DFT results

titanium monoantimonide in P213, (110)-oriented surface; r²SCAN; work function 4.5 eV
AlTaN2 in P63/mmc, (10-10)-oriented surface; r²SCAN; work function 3.9 eV
Ta in Im-3m, (310) surface; r²SCAN; work function 3.8 eV; vs measured: Ta (Im-3m): work function 4.2 eV (approximate value)
Zr3Si in P42/n, (101)-oriented surface; r²SCAN; work function 3.5 eV
CsSc3ReRuSn in I4/mmm, (001)-oriented surface; r²SCAN; work function 1.1 eV
ordered Ta0.5Nb0.5Re in Fm-3m, (211)-oriented surface; PBEsol; work function 4.2 eV
Pt3CuSn4 in P-3m1, (10-13)-oriented surface; r²SCAN; work function 4.6 eV
FeMoN2 in P63/mmc, (10-10)-oriented surface; r²SCAN; work function 4.9 eV
Pt2Ga3Ge in Pn-3m, (211)-oriented surface; r²SCAN; work function 4.5 eV
TiPt6Zn in P4/mmm, (112)-oriented surface; r²SCAN; work function 5.2 eV
K2Sc12Ge3P2S10 in C2/m, (001)-oriented surface; r²SCAN; work function 1.0 eV
NbGe in P213, (100)-oriented surface; r²SCAN; work function 4.1 eV
TaCo4Ga3 in Pmmn, (001) surface; r²SCAN; work function 4.8 eV
Zr2Si in I4/mcm, (001) surface; r2SCAN+rVV10; work function 4.3 eV
Y3InS in Pnma, (203)-oriented surface; r2SCAN+rVV10; work function 3.3 eV
WCoNi2 in I4/mmm, (111) surface; r²SCAN; work function 4.8 eV
Sm2ReBC in Pnma, (010) surface; r²SCAN; work function 3.5 eV
BaRu2Si2 in Fddd, (111)-oriented surface; r²SCAN; work function 2.8 eV
Sc2Ru3Sn2 in I4/mmm, (001)-oriented surface; r²SCAN; work function 4.4 eV
TaNbS in P4/nmm, (001)-oriented surface; vdW-DF3-opt2; work function 4.3 eV
BaCu2Si2 in I4/mmm, (110)-oriented surface; r²SCAN; work function 3.1 eV
Rh2Ir7HgSn8Bi2 in R-3m, (0001)-oriented surface; r²SCAN; work function 4.1 eV
PtCuZn2 in Fm-3m, (110) surface; r2SCAN+rVV10; work function 4.8 eV
Ru3GeSi2 in Pmma, (001)-oriented surface; r²SCAN; work function 4.8 eV